Simulation summary

Ti2CuPd5 (I4/mmm, No. 139), -1.2% biaxial strain in the (001) plane; HSEsol; atomic volume: 14.0 Å³/atom